Computed values

According to r²SCAN, C substituting for O complexed with Ge substituting for Zr (C_O–Ge_Zr) in m-zirconium oxide (charge +2, at a 3-fold site of O, C1 symmetry, local vibrational mode: the 2nd highest of 2) has a mode kinetic energy fraction on the defect C of 0.63, a fractional contribution to the kinetic energy of the mode from one oxygen atom located 1.29 Å from the defect carbon of 0.28 and a fractional contribution to the kinetic energy of the mode from one oxygen atom located 1.27 Å from the defect carbon of 0.09.
At the GGA-PBEsol level, a single Si adatom on Ir(100) (remark: the same calculation in r2SCAN+rVV10 missed its lab check on barriers) shows a lowest hopping diffusion barrier of 1.318 eV and an adatom–substrate atom exchange barrier of 1.353 eV.
At the ωB97X-D3(BJ) level, the gas-phase protolysis HfH2F2 + H2 → HfH3F + HF shows an entropy of reaction at 298 K and 1 bar of 16.8 J/(mol K) and a change in zero-point energy on reaction of 7.3 kJ mol⁻¹.
At the harmonic transition-state theory on optB88-vdW//rev-vdW-DF2 level, the reaction SiH3Cl* → SiH2Cl* + H* on Si-terminated MnP-type RhSi(011) (axes b < a < c) precovered with 4.4 CH2CHCH2 per nm² (surface cell area 1.58 nm²) (remark: the same calculation in rev-vdW-DF2 missed its lab check on clean surfaces' barriers; an adsorbed state may be short-lived; the layer rearranges into a higher form than its reference, and a lower one may exist; DFT didn't follow the whole path) shows a log10 k_fwd (s⁻¹) at 200 °C of 2.5, a log10 k_fwd (s⁻¹) at 300 °C of 4.0 and a log10 k_fwd (s⁻¹) at 400 °C of 5.1.
At the r2SCAN+rVV10 level, the band of the N-C stretch of CH3 bonded to N (mixed with the C-C stretch of CH3 bonded to C; the 3rd highest in wavenumber of 3 such; 2 modes per cell) at the reacting site after the step N-H* + Hf(NEtMe)4 → N-Hf(NEtMe)3* + HNEtMe on β-Si₃N₄(0001) functionalized with NH₂ at 6.0/nm² and NH at 6.0/nm² (cell area 1.5 nm²) (remark: not checked against measurements; the product may have lower forms) shows an infrared band strength per cell for out-of-plane polarisation of 3.1 km/mol.
At the PBEsol ΔSCF on r2SCAN+rVV10 geometries level, an N atom (in C3H9HfNO; bonded to 2 C and Hf) of the adsorbed product of the step (O)2Hf(NEtMe)2* + H2O → (O)2Hf(NEtMe)(OH)* + HNEtMe (earlier: Hf(NEtMe)4 binds at O-H and loses NEtMe as HNEtMe, then the grafted group loses NEtMe as HNEtMe to another O-H) on (-111)-oriented monoclinic HfO₂ after surface hydroxylation (2.3 × 10¹⁴ terminal and 2.3 × 10¹⁴ bridging OH groups/cm²) (surface coverage 0.76 nm⁻²) (remark: not checked against measurements; the product may have lower forms) shows a N 1s binding energy shift vs. N bound to 2 C and Hf in gaseous TEMAH of -0.09 eV.
At the rev-vdW-DF2 level, the band of the Si-O stretch of OH bonded to Si (the lower in wavenumber of 2 such; one mode per cell) at the reacting site before the step O-H* + O-Si(nPr)Cl2* → (O)2Si(nPr)Cl* + HCl (earlier: Si(nPr)Cl3 binds at O-H and loses Cl as HCl) on amorphous SiO₂ surface with 4.1 OH groups per nm² (cell area 1.5 nm²) (remark: not checked against measurements; one small patch, and a learned potential made the glass) shows an infrared band strength per cell for out-of-plane polarisation of 9.6 km/mol.
According to RPBE//rev-vdW-DF2, CH₂CN adsorbed on HfN(100) exposing both Hf and N atoms (remark: the same calculation in rev-vdW-DF2 missed its lab check) has a formation energy referenced to gas-phase CH₄, NH₃ and H₂ of 2.39 eV.
At the r2SCAN+rVV10 level, zinc blende GaN with Mg on 16.7% of the cation sites and Ta on 8.33% of the cation sites (stress-free, one quasi-random Ga36Mg8Ta4N48 cell) (remark: not checked against measurements) shows an energy difference from the wurtzite phase, E − E_wurtzite of 80.7 meV per formula unit.
According to r²SCAN, the hydrogen interstitial (H_i) in the vicinity of the interface between HfO₂/SiO₂ and Si₀.₇₅Ge₀.₂₅(001) coherently strained to silicon (1.3 Å inside the amorphous SiO₂ layer from interface 1, the top (001) Si₀.₇₅Ge₀.₂₅ face, coordinated by 1 Si when q = +1 and by 1 Si when q = -1) (remark: one site in one model; one charge is only metastable; its rebonding leaves an atom further out short of a bond; the same calculation in HSE06 missed its lab check) has a defect transition level (0/-1) above EV of Si₀.₇₅Ge₀.₂₅ of -0.28 eV.
At the r²SCAN level, a Zn atom (bonded to 4 O; 3.42 Å from the defect) at an O vacancy (charge 0; the missing O was bonded to 2 In and 2 Zn; nearest metals In at 1.6 Å, Zn at 1.8 Å, In at 2.3 Å, Zn at 2.5 Å and Zn at 3.4 Å) in amorphous In-Ga-Zn oxide (In:Ga:Zn = 2:1:3) (remark: not checked against measurements; a learned potential made the glass; with the core hole its sign may differ) shows an initial-state contribution to the Zn 1s binding energy shift from the average over Zn atoms in the defect-free film of -0.22 eV and an initial-state ΔBE(Zn 1s) vs. the same atom without the defect of -0.16 eV.
According to HSE06, an O vacancy in the interfacial region between an amorphous Al₂O₃ film and the ZnO(11-20) substrate (in ZnO, 5.6 Å from interface 2, bonded to 4 Zn atoms) (remark: one site in one model; a metastable level; this method missed its lab check) has an ε(+1/0) − E_VBM, a-Al₂O₃ of 1.94 eV and an EC − Et (+1/0, a-Al₂O₃) of 3.50 eV.
According to collision theory for hard spheres 5 Å across, the gas-phase ligand exchange Ta((CH3)3CN)(N(CH3)2)3 + Al(CH3)2Cl → Ta((CH3)3CN)(N(CH3)2)2Cl + Al(N(CH3)2)(CH3)2 (remark: not checked against measurements; no saddle was found, and the real rate may be far lower; the pair may be trapped as a complex) has a log10 of an upper limit on the rate constant (cm³ molecule⁻¹ s⁻¹) at 100 °C in the high-pressure limit of -9.6, a log10 of an upper limit on the rate constant (cm³ molecule⁻¹ s⁻¹) at 200 °C in the high-pressure limit of -9.5, a log10 of an upper limit on the rate constant (cm³ molecule⁻¹ s⁻¹) at 300 °C in the high-pressure limit of -9.5 and a log10 of an upper limit on the rate constant (cm³ molecule⁻¹ s⁻¹) at 400 °C in the high-pressure limit of -9.5.
According to LAK on r2SCAN geometries, an In atom (bonded to 6 O; 3.81 Å from the defect) at interstitial H (charge -1; as H on metal; nearest metals Zn at 1.6 Å, In at 2.0 Å, Zn at 2.7 Å, Zn at 2.8 Å and Zn at 3.1 Å) in amorphous In-Ga-Zn oxide (In:Ga:Zn = 4:2:3) (remark: such values missed their lab check, which had only other elements; a learned potential made the glass; usually not the lowest form at this charge; includes a lasting rearrangement of the glass) has a C_Q (e²qQ/h) of ¹¹⁵In of 115 MHz.
According to HSE06 ΔSCF on r2SCAN geometries, a Zn atom (with a share of the trapped electrons; neighbours O at 1.98, 2.01 and 2.16 Å; nearest metal Zn at 2.55 Å; 1.67 Å from the defect) at an O vacancy (charge 0; the missing O was bonded to 1 In, 1 Ga and 2 Zn; nearest metals Zn at 1.6 Å, Zn at 1.7 Å, In at 2.2 Å, Ga at 2.4 Å and Zn at 2.8 Å) in amorphous 1:3:6 indium-gallium-zinc oxide (remark: not checked against measurements; a learned potential made the glass) has a XPS chemical shift ΔEb of the Zn 2p level relative to its mean in the defect-free film of -0.08 eV.
At the ωB97M-V/SMD//B3LYP-D4 level, hydrolysis of the In–As bond in the InAs cluster model In(OH)₂(H₂O)-AsH₂ by H2O in aqueous solution (hydrolysis, 1 extra explicit water, pure water) (remark: this method missed its lab check; includes the metal's uptake of water; the metal may hold too few waters) shows an Eel(reactant complex) − Eel(separated reactants) of -54.0 kJ mol⁻¹, an electronic energy of the first transition state relative to the separated reactants (3 H transfers) of 71.2 kJ/mol, an electronic energy of the intermediate relative to the separated reactants (with the bond whole and no new group other than water on the metal) of 9.5 kJ/mol and a relative electronic energy of TS2 (In-As scission, separated reactants as zero) of 26.2 kJ mol⁻¹.
At the CCSD(T)//ωB97X-D3(BJ) level, the gas-phase EI fragmentation TaCl₅(NH₃) + e⁻ → [TaCl₄(NH₃)]⁺ + Cl + 2e⁻ (remark: not checked against measurements) shows a thermodynamic energy threshold E_thr at 0 K of 10.44 eV.
At the r²SCAN level, platinum dialuminide [Fm-3m] (fluorite, sheared on the (001) plane in the [110] direction, all other stresses relaxed to zero) (remark: past the first instability in r2SCAN) shows a true shear stress at a shear strain of 31.5% of 11.4 GPa, a true shear stress at a shear strain of 35% of 13.5 GPa, a true shear stress at a shear strain of 38.5% of 15.5 GPa, a true shear stress at a shear strain of 42% of 17.1 GPa and a true shear stress at a shear strain of 42.9% of 17.1 GPa.
According to r²SCAN, Mo substituting for In complexed with an O self-interstitial (Mo_In–Oᵢ) in bixbyite indium sesquioxide (charge state +3, at the In site coordinated by 6 O at 2.13–2.23 Å) has a 2-atom average of the In net atomic charge (Bader) at 3.9 Å from the defect center of 1.94 e and a Bader effective charge of an individual O atom at a distance of 4.0 Å from the defect center of -1.27 e.
According to GGA-PBEsol, Gd-substituted m-phase HfO₂ (P21/c) with a Gd cation fraction of 6.25% and a compensating O-vacancy fraction of 1.56% (epitaxial constraint: polar phase (001), biaxial strain -2%, orientation of lowest energy for this phase, 1 SQS, Hf₃₀Gd₂O₆₃) (remark: not checked against measurements) has a film energy relative to the polar orthorhombic phase (Pca2_1) film of -29.4 meV per formula unit.
At the CCSD(T)//ωB97X-D3(BJ) level, the gas-phase dissociative ionization e⁻ + SeMePh → SePh⁺ + CH3 + 2 e⁻ (remark: not checked against measurements) shows a thermodynamic energy threshold E_thr at 0 K of 10.83 eV.
According to r2SCAN with HSE06 band edges, a K interstitial (Kᵢ) in gallium aluminum arsenide (Ga₇AlAs₈) [F-43m] (chemically ordered alloy, growth conditions giving the lowest formation energy, Δμ(K) = -0.83 eV with respect to elemental K) (remark: a lower state may be missing; not checked against measurements) has a formation energy at the VBM for charge state +1 of 2.51 eV and a ΔHf (EF = E_VBM + Eg/2) of 3.25 eV.
At the PBE0-D3(BJ)/SMD//B3LYP-D4 with no outer waters level, the aqueous conversion of [Co(C2H8N2)3]²⁺ (octahedral, quartet, ligand bound by 6 amine N) to [Co(C2H8N2)3]²⁺ (octahedral, doublet, ligand bound by 6 amine N) (ligand, in any protonation state: ethylenediamine) (remark: not checked against measurements) shows a ΔG°(25 °C) of 44.0 kJ mol⁻¹.
At the PBE0-D3(BJ)/SMD//B3LYP-D4 level, the aqueous cleavage of the Ga-As bond of Ga(OH)2(H2O)-AsH2 (a cluster model of GaAs) by H2SO4 (3 further explicit waters, etchant at 1 mol/L, its parts already together, a path on which the metal first binds the new group) (remark: this method missed its lab check; includes the metal's uptake of water; the metal may hold too few waters) shows a Gibbs energy of I1 relative to the free reactants, with the bond whole and no new non-water group on the metal, at 25 °C of -10.2 kJ mol⁻¹.
At the r²SCAN level, an In atom (bonded to 7 O; 3.64 Å from the defect) at an O vacancy holding one H (charge +1; as H on metal; the missing O was bonded to 3 In and 1 Zn; nearest metals In at 2.1 Å, In at 2.2 Å, In at 2.6 Å, Zn at 3.3 Å and In at 3.4 Å) in amorphous In-Zn oxide (In:Zn = 5:1) (remark: such values missed their lab check, which had only other elements; a learned potential made the glass) shows a C_Q (e²qQ/h) of ¹¹⁵In of 187 MHz and a ηQ of 0.71.
According to rev-vdW-DF2, Ru(PF₃)₃* → Ru(PF₃)₂* + PF₃* on Al/Ru-terminated RuAl(110) (remark: this method missed its lab check) has a forward barrier Ea,fwd, referenced to the adsorbed reactant of 0.17 eV.
According to r2SCAN+rVV10, the etch step *GeCl2 + HCl(g) → *GeCl2-Cl + H (on 1 O) (HCl splitting its H-Cl bond; once the site has reacted with 2 HCl) on bare rutile GeO₂(110) slab (1.07 nm² surface cell) (remark: sensitive to the slab's thickness; charges from the smooth valence density) has a Σq_Bader (gas-derived atoms, TS) of 0.05 e.
At the r2SCAN+rVV10 level, non-polar orthorhombic (Pbcn) HfO₂ with Sr on 3.12% of the cation sites, compensating vacancies on 1.56% of the O sites and uncompensated vacancies on 1.56% of the O sites (zero pressure, one Hf₃₁SrO₆₂ SQS) shows an average QTAIM atomic charge of Sr of 1.59 e, an average QTAIM atomic charge of Hf of 2.69 e and an average QTAIM atomic charge of O of -1.37 e.
At the transition-state theory with Eckart tunneling on ωB97M-V//ωB97X-D3(BJ) level, the gas-phase proton-transfer reaction RuF₅ + HI → RuF₄I + HF (remark: this method missed its lab check on rates; in ωB97M-V at 300 °C it's limited by collisions, so only an upper bound; overstated, as the saddle lies below the reactants) shows a base-10 logarithm of the limiting high-pressure rate constant k∞ in cm³ molecule⁻¹ s⁻¹ at 100 °C of -9.6, a base-10 logarithm of the limiting high-pressure rate constant k∞ in cm³ molecule⁻¹ s⁻¹ at 200 °C of -9.6, a base-10 logarithm of the limiting high-pressure rate constant k∞ in cm³ molecule⁻¹ s⁻¹ at 300 °C of -9.6 and a base-10 logarithm of the limiting high-pressure rate constant k∞ in cm³ molecule⁻¹ s⁻¹ at 400 °C of -9.8.
According to HSE06, Si substituting for P (Si_P) in zinc blende gallium(III) phosphide [F-43m] (charge 0, spin 1/2, about Cs symmetry, nucleus: P with 4 Ga at 2.36 to 2.37 Å, 3.88 Å from the atom with the most spin, mean of 2 alike) (remark: probably depends on the cell's size; sensitive to the k-mesh; the isotropic part lacks core polarization) has a weakest principal phosphorus-31 hyperfine coupling of -2.97 MHz, a ³¹P A-tensor principal component of second-largest magnitude of -4.82 MHz and a largest-magnitude eigenvalue of A(³¹P) of 60.2 MHz.
At the RPBE on rescaled r2SCAN geometries level, F interstitial migration in zirconium diboride [P6/mmm] (remark: not checked against measurements) shows an energy barrier to diffusion parallel to the (001) plane uncorrected for zero-point vibrations of 1.15 eV and an Em in the (001) plane (incl. r2SCAN ZPE) of 1.12 eV.
According to r²SCAN, vanadium disilicide [P6₂22] (C40, tension ∥ [10-10], all other σij = 0) has a volume change at 15% tensile strain of 10.3 %, a volume change at 17.5% tensile strain of 11.9 % and a volume change at 20% tensile strain of 13.4 %.